Calculated properties

One H2O molecule in amorphous Y2O3 network (guest in the most stable position of one cell, its centre 2.17 Å from the nearest atom of the empty glass, nearest guest–host pair H–O at 1.32 Å) was studied in r²SCAN+rVV10 (remark: not checked against measurements; a learned potential made the glass; for the intact gas, which may also react with the glass), where its solution energy (relative to the free gas, negative if bound) equals 0.32 eV and its zero-point energy (ZPE) contribution to the energy of solution equals 0.08 eV.
Within r²SCAN, Cu on O's site in IrO2 [P42/mnm] (rich limits set by the pure elements or spontaneous vacancies, ignoring other compounds) (remark: not checked against measurements; a structure wasn't relaxed in its final electronic state) is found to have a Cu impurity formation energy in the Ir-rich limit, referenced to bulk Cu of 3.43 eV and a Cu impurity formation energy in the O-rich limit, referenced to bulk Cu of 4.86 eV.
Within r²SCAN+rVV10 on rescaled r²SCAN geometries, the bound H–vacancy pair, with the vacancy on the Si site, in hexagonal Pd2Si (palladium silicide) [P-62m] (lowest-energy Si site, H coordinated by 3 Pd, vacancy formation energy included, H referenced to H2 gas and Si to the pure element) (remark: not checked against measurements) is found to have a solution energy without ZPE correction of 2.40 eV and a solution energy including r2SCAN zero-point energy of 2.42 eV.
Within PBEsol on r²SCAN geometries, an extra Ru atom in amorphous Ti42C17N41 (relaxed from the largest voids, mean over sites) (remark: not checked against measurements; a learned potential made the glass) is found to have a formation energy in the Ru-rich limit (bulk Ru reference) of 0.47 eV.